Simulation summary

| crystal | system | method | remark | frequency of the a-polarised soft phonon [cm^-1] | soft-mode frequency along the b axis [cm^-1] | c-axis soft-mode frequency [cm^-1] | proportion of the ionic dielectric response along a arising from the soft phonon | fraction of the b-axis ionic permittivity due to the soft mode | ratio of the soft-mode dielectric strength to the ionic permittivity along c |
|---|---|---|---|---|---|---|---|---|---|
| TiO₂:Al,F (rutile, 1 Al_Ti + 1 F_O in 8 f.u.) | (101) epilayer commensurately strained on MoO₂, most stable atomic arrangement identified, sp. gr. P1, crystallographic axes of ideal rutile | DFT (PBEsol) | the same calculation in r2SCAN+rVV10 missed its lab check; functionals disagree on how polar it is; for one orientation of the dopants; the cell is polar, so this may be a frozen ferroelectric's response; r2SCAN+rVV10 missed a lab check of how strain shifts anatase's soft mode; undoped rutile TiO2 comes out much too soft | 56 | 56 | 56 | 0.35 | 0.45 | 0.23 |
| rutile TiO2 with 1 Mg for Ti and 1 O vacancy in 16 formula units | lowest arrangement found, stress-free, space group Cm, the ideal rutile cell's axes a ≤ b | r2SCAN+rVV10 | this method missed its lab check; the cell is polar, so this may be a frozen ferroelectric's response; undoped rutile TiO2 comes out much too soft | 58 | 58 | 52 | 0.36 | 0.36 | 0.48 |
| periodic (111) heterostructure of alternating SrTiO₃ and SrSnO₃ perovskite layers | 3/1 cation-plane sequence, zero-stress C2/m structure, pseudocubic axis convention a ≤ b ≤ c | DFT (LDA) | the same calculation in r2SCAN+rVV10 missed its lab check; its symmetry isn't settled; omits the quantum motion that keeps real SrTiO3 non-polar | 144 | 95 | 95 | 0.59 | 0.34 | 0.34 |
| Ruddlesden-Popper Sr2TiO4 with 1 La for Sr and 1 Al for Ti in 4 formula units | lowest arrangement found, stress-free, space group Pmm2, the ideal Ruddlesden-Popper cell's axes a ≤ b | DFT (LDA) | the same calculation in r2SCAN+rVV10 missed its lab check | 52 | 52 | 233 | 0.11 | 0.11 | 0.35 |
| Ruddlesden-Popper-type Sr₃Ti₂O₇ in which Sr is partly replaced by La and Na (1 and 1, respectively, per 2 formula units) | lowest arrangement found, stress-free, space group P1, the ideal Ruddlesden-Popper cell's axes a ≤ b | DFT (PBEsol) | the same calculation in r2SCAN+rVV10 missed its lab check; the cell is polar, so this may be a frozen ferroelectric's response | 59 | 107 | 176 | 0.12 | 0.23 | 0.12 |
| anatase TiO2 with 1 Hf for Ti in 8 formula units | stress-free, space group P-42m, the ideal anatase cell's axes a ≤ b | DFT (PBEsol) | the same calculation in r2SCAN+rVV10 missed its lab check | 87 | 87 | 295 | 0.36 | 0.36 | 0.42 |
| perovskite SrTiO₃:Hf (1 Hf_Ti per 4 f.u.) | coherent epitaxial (001) film on SrMoO₃ substrate, space group P1, axes apc ≤ bpc | r2SCAN+rVV10 | this method missed its lab check; for one orientation of the dopants; the cell is polar, so this may be a frozen ferroelectric's response; r2SCAN+rVV10 missed a lab check of how strain shifts anatase's soft mode; omits the quantum motion that keeps real SrTiO3 non-polar | 157 | 157 | 168 | 0.19 | 0.19 | 0.10 |
| anatase-phase TiO₂/SiO₂ superlattice with (001) interfaces | 3 and 1 cation planes in turn, stress-free, space group C2, the ideal anatase cell's axes a ≤ b | DFT (PBEsol) | the same calculation in r2SCAN+rVV10 missed its lab check | 371 | 371 | 429 | 0.12 | 0.12 | 0.68 |
| rocksalt MgO | (111)-oriented film under -1% biaxial strain, space group R-3m, pseudocubic setting with a ≤ b ≤ c | DFT (PBEsol) | the same calculation in r2SCAN+rVV10 missed its lab check; r2SCAN+rVV10 missed a lab check of how strain shifts anatase's soft mode | 406 | 406 | 406 | 0.67 | 0.67 | 0.67 |
| layered perovskite Sr₂TiO₄ (Ruddlesden-Popper) with 2 La in place of Sr and 2 Al in place of Ti for every 4 formula units | lowest arrangement found, stress-free, space group Pmma, the ideal Ruddlesden-Popper cell's axes a ≤ b | DFT (LDA) | the same calculation in r2SCAN+rVV10 missed its lab check | 89 | 89 | 236 | 0.18 | 0.18 | 0.28 |
| anatase TiO₂ with 1 Ti replaced by Sn in a supercell of 16 formula units | relaxed to zero stress, P-4m2 symmetry, referred to the ideal anatase cell with a ≤ b | DFT (PBEsol) | the same calculation in r2SCAN+rVV10 missed its lab check | 231 | 231 | 314 | 0.59 | 0.59 | 0.68 |
| CaTiO₃ crystallized in a perovskite lattice | (001) film, -2% epitaxial strain, Pm phase, pseudocubic setting a ≤ b | r2SCAN+rVV10 | this method missed its lab check; the cell is polar, so this may be a frozen ferroelectric's response; r2SCAN+rVV10 missed a lab check of how strain shifts anatase's soft mode | 159 | 147 | 132 | 0.11 | 0.17 | 0.47 |
| perovskite GdScO3 | (001) film at +2% biaxial strain, space group P21/m, pseudocubic axes a ≤ b | DFT (LDA) | the same calculation in r2SCAN+rVV10 missed its lab check; r2SCAN+rVV10 missed a lab check of how strain shifts anatase's soft mode | 172 | 129 | 172 | 0.31 | 0.49 | 0.20 |
| perovskite SrTiO3 with 4 Ba for Sr in 8 formula units | one quasi-random cell, (111) film at +2% biaxial strain, space group Cc, pseudocubic axes a ≤ b ≤ c | DFT (LDA) | the same calculation in r2SCAN+rVV10 missed its lab check; for one orientation of the dopants; the cell is polar, so this may be a frozen ferroelectric's response; r2SCAN+rVV10 missed a lab check of how strain shifts anatase's soft mode; omits the quantum motion that keeps real SrTiO3 non-polar | 84 | 84 | 145 | 0.15 | 0.15 | 0.16 |
| rutile TiO₂ with 2 Sc_Ti and 2 H_i per 8-f.u. cell | most stable of the configurations tested, unstressed P1 structure, axes as in ideal rutile with a ≤ b | DFT (LDA) | the same calculation in r2SCAN+rVV10 missed its lab check; undoped rutile TiO2 comes out much too soft | 118 | 198 | 275 | 0.14 | 0.25 | 0.45 |
| RP-structured Sr₄Ti₃O₁₀ | (001) film at +1% biaxial strain, space group Fmm2, the ideal Ruddlesden-Popper cell's axes a ≤ b | DFT (PBEsol) | the same calculation in r2SCAN+rVV10 missed its lab check; functionals disagree on whether it's polar; the cell is polar, so this may be a frozen ferroelectric's response; its symmetry isn't settled; r2SCAN+rVV10 missed a lab check of how strain shifts anatase's soft mode | 67 | 67 | 171 | 0.39 | 0.39 | 0.30 |
| Sc/Sb co-substituted rutile TiO₂ (1 Sc and 1 Sb per 8 f.u., each replacing one Ti) | minimum-energy configuration among those sampled, fully optimized, C2/m symmetry, axes as in undistorted rutile, ordered a ≤ b | DFT (PBEsol) | the same calculation in r2SCAN+rVV10 missed its lab check; undoped rutile TiO2 comes out much too soft | 114 | 114 | 67 | 0.28 | 0.28 | 0.87 |
| Be-doped rock-salt MgO (5 Be replacing Mg in 16 formula units) | space group P1, single quasi-random configuration, relaxed stress-free cell, referred to pseudocubic axes a ≤ b ≤ c | r2SCAN+rVV10 | this method missed its lab check | 126 | 428 | 323 | 0.47 | 0.17 | 0.07 |
| a (111) superlattice of perovskite SrTiO3 and CaHfO3 | 1 and 1 cation planes in turn, stress-free, space group Pc, pseudocubic axes a ≤ b ≤ c | DFT (PBEsol) | the same calculation in r2SCAN+rVV10 missed its lab check; the cell is polar, so this may be a frozen ferroelectric's response; omits the quantum motion that keeps real SrTiO3 non-polar | 138 | 181 | 181 | 0.30 | 0.27 | 0.27 |
| Al/V co-substituted rutile TiO₂ (1 Al and 1 V per 16 f.u., each replacing one Ti) | lowest-energy config. found, stress = 0, SG Cm, ideal rutile axes, a ≤ b | r2SCAN+rVV10 | this method missed its lab check; the cell is polar, so this may be a frozen ferroelectric's response; undoped rutile TiO2 comes out much too soft | 85 | 85 | 84 | 0.37 | 0.37 | 0.26 |
| Pb/Ta co-substituted rutile TiO₂ (1 Pb and 2 Ta per 8 f.u., each replacing one Ti) | lowest-energy config. found, stress = 0, SG Cm, ideal rutile axes, a ≤ b | DFT (LDA) | the same calculation in r2SCAN+rVV10 missed its lab check; the cell is polar, so this may be a frozen ferroelectric's response; undoped rutile TiO2 comes out much too soft | 208 | 208 | 96 | 0.26 | 0.26 | 0.14 |
| perovskite SrTiO3 with 3 Hf for Ti in 8 formula units | one quasi-random cell, stress-free, space group P1, pseudocubic axes a ≤ b ≤ c | r2SCAN+rVV10 | this method missed its lab check; the cell is polar, so this may be a frozen ferroelectric's response; omits the quantum motion that keeps real SrTiO3 non-polar | 90 | 149 | 190 | 0.13 | 0.16 | 0.29 |
| rutile TiO₂ with 1 Sr_Ti and 2 H_i per 8-f.u. cell | lowest-energy config. found, stress = 0, SG Cm, ideal rutile axes, a ≤ b | DFT (PBEsol) | the same calculation in r2SCAN+rVV10 missed its lab check; the rutile cell is partly reconstructed; functionals disagree on how polar it is; undoped rutile TiO2 comes out much too soft | 61 | 90 | 223 | 0.16 | 0.11 | 0.14 |
| anatase TiO₂ with 3 Ti replaced by Ge in a supercell of 8 formula units | SQS, no configurational averaging, zero stress, space group: P2, axes: ideal anatase cell, a ≤ b | DFT (PBEsol) | the same calculation in r2SCAN+rVV10 missed its lab check | 192 | 192 | 308 | 0.13 | 0.13 | 0.14 |